DFT results

Task: estimate the r2SCAN with HSE06 band edges result for Li on Ca's site in Ca3Al2N4 [C2/c] (site 4e at 0 0.1 0.25, in the growth that favours it most).
Answer: formation energy with the Fermi level at midgap 0.43 eV

Q: What does r2SCAN give for the (10-12) surface of CaZn2As2 [P-3m1] (ending in As over Zn)?
A: The calculated energy gap at the surface is 0.87 eV.

Q: What does r2SCAN give for the (010) surface of KAsO3 [P212121] (ending in O over O)?
A: The energy of occupied surface states above the valence band maximum is 0.98 eV and the mean in-plane tensile surface stress is -0.1 N/m.

Q: What does r2SCAN give for Se at the S position paired with C at the S position in molybdenite (MoS2) [P6_3/mmc, hexagonal] (remark: C_S–Se_S(-2) has its parts in two layers)?
A: The lowest energy found at a separation of 4.44 Å relative to the nearest-neighbor pair (charge state -2) is 0.06 eV and the lowest energy found at a separation of 4.77 Å relative to the nearest-neighbor pair (charge state -2) is 0.01 eV.

Q: What does r2SCAN with HSE06 band edges give for Ni at the Mg position in Mg2Si2As3P [C2, monoclinic] (in the growth that favours it most)?
A: The energy of formation for net charge +3 with the electron chemical potential at the VBM is 1.92 eV, the energy of formation for net charge +2 with the electron chemical potential at the VBM is 1.22 eV, the energy of formation for net charge +1 with the electron chemical potential at the VBM is 1.03 eV, the energy of formation for net charge 0 with the electron chemical potential at the VBM is 1.24 eV, the energy of formation for net charge -1 with the electron chemical potential at the VBM is 2.39 eV and the energy of formation for net charge -2 with the electron chemical potential at the VBM is 4.53 eV.

Q: What does r2SCAN with HSE06 band edges give for Mg at the Tm position in TmAcWO6 [P312, trigonal]?
A: The FWHM at 300 K of the luminescence from electron capture by a centre of charge 0 is 0.75 eV.

Task: estimate the HSE06 result for the (010) face of ordered Mg0.5Cd0.5Te [Cm, monoclinic] (terminated by MgCdTe2 over MgCdTe2, from the bulk band edges).
Answer: electron affinity 3.67 eV

Task: estimate the r2SCAN result for the (001) face of Co2ZnGa [I4/mmm, tetragonal] (terminated by half a plane of Co over ZnGa).
Answer: sphere-integrated magnetisation of the outermost cobalt atoms 1.82 Bohr magnetons

Q: What does r2SCAN+rVV10 give for C7H5CaNO5 [P2_1/c, monoclinic]?
A: The exfoliation energy normalised by in-plane area is 24.7 meV/Å^2, the E_exf per atom is 25 meV per atom, the exfoliation energy without layer relaxation is 33.9 meV/Å^2, the monolayer IP is 7.11 eV and the monolayer electron affinity is 3.36 eV.

Q: What does HSE06 give for Sm at the Mg position in chalcopyrite MgSnAs2 (remark: 4f levels left out)?
A: The charge-state transition level (+/0) referenced to the VBM is 1.29 eV and the charge-state transition level (+/0) under the CBM is 0.01 eV.

Task: estimate the r2SCAN result for the (10-11) face of C14 Laves phase BaMg2 (terminated by half a plane of Mg over Mg and Ba).
Answer: E_surf 0.59 J m⁻²

Task: estimate the r2SCAN+rVV10 result for a dilute substitutional B impurity in black P.
Answer: solution energy relative to the elemental solute 0.80 eV, enthalpy of dissolution per solute atom at saturation 1.79 eV and volume change -1.1 Å³ per solute atom

Q: What does r2SCAN+U give for a neutral La vacancy in La2MgMnO6 [R-3] (La-rich)?
A: The formation enthalpy is 13.71 eV.

Task: estimate the PBE0 result for Y at the Zr position paired with La at the Zr position in zircon-type ZrSiO4 (remark: a lower state of La_Zr–Y_Zr(+1) may be missing).
Answer: charge-state transition level (+/0) referenced to the VBM 0.57 eV

Task: estimate the r2SCAN+rVV10 result for the (11-20) surface of AgInSe2 [P3m1] (ending in AgInSe2 over AgInSe2).
Answer: out-of-plane displacement of outer silver atoms (positive away from the slab centre) -0.79 angstrom and out-of-plane displacement of outer indium atoms (positive away from the slab centre) -0.57 angstrom

Q: What does HSE06 give for the (11-20) face of KZnAs [P6_3/mmc, hexagonal] (terminated by KZnAs over KZnAs, from the bulk band edges)?
A: The electron affinity is 2.74 eV.

Q: What does r2SCAN with HSE06 band edges give for K at the Ba position in double perovskite Ba2YSbO6 (remark: further charges may be stable)?
A: The no-phonon line energy for electron trapping by the defect in charge state 0 is 5.12 eV, the reorganization energy for electron capture by the q = 0 defect is 1.02 eV, the average phonon energy for electron capture in charge state 0 is 51 meV, the HR factor S, lower limit (e⁻ capture, charge state 0) is 20.1, the classical barrier for electron capture by multiphonon emission at a center of charge 0 is 4.12 eV and the emission maximum assuming radiative electron capture by a center of charge 0 is 4.10 eV.

Q: What does r2SCAN+rVV10 with HSE06 band edges give for F at the Se position in AsSe2 [C2, monoclinic] (site 4c at 0.17 0.79 0.85, in the growth that favours it most) (remark: further charges may be stable)?
A: The energy of formation for net charge +1 with the electron chemical potential at the VBM is 0.22 eV, the energy of formation for net charge 0 with the electron chemical potential at the VBM is 1.22 eV and the energy of formation for net charge -1 with the electron chemical potential at the VBM is 2.23 eV.

Task: estimate the r2SCAN result for the (110) face of AgAl5S8 [F-43m, cubic] (terminated by S (out of AlS2) over AlS (out of AlS2) and AgAl3S4).
Answer: E_surf 0.61 J m⁻²

Task: estimate the r2SCAN result for the (110) face of K4Mo2O6S2·3H2O [C2/c, monoclinic] (terminated by H over O).
Answer: energy of occupied surface states above the valence band maximum 0.52 eV, unoccupied surface-state position below the conduction band edge 0.19 eV and mean in-plane tensile surface stress -0.1 N/m

Q: What does r2SCAN give for the (001) face of YCoNiSi2 [I-4m2, tetragonal] (terminated by Si over CoNi and, on the other side, terminated by Y over Si)?
A: The γ_avg is 1.86 J m⁻² and the mean direction-averaged surface stress (tensile positive) is 0.6 N/m.

Q: What does r2SCAN+rVV10 with HSE06 band edges give for F on S's site in Li3TlTiS4 [P-43m]?
A: The charge-state transition level (+/0) referenced to the VBM is 2.66 eV, the charge-state transition level (+/0) under the CBM is 0.94 eV, the charge-state transition level (0/-) referenced to the VBM is 3.48 eV and the charge-state transition level (0/-) under the CBM is 0.12 eV.

Q: What does r2SCAN give for the (100) face of ordered Zr0.5Ti1.5Cu [P4mm, tetragonal] (terminated by ZrTiCu over Ti2Cu and, on the other side, terminated by Ti2Cu over ZrTiCu)?
A: The γ_avg is 2.20 J m⁻² and the mean direction-averaged surface stress (tensile positive) is 2.6 N/m.

Q: What does r2SCAN give for the (001) face of LaRhIn2 [Cmcm, orthorhombic] (terminated by In over LaRh)?
A: The out-of-plane displacement of outer indium atoms (positive away from the slab centre) is -0.13 angstrom.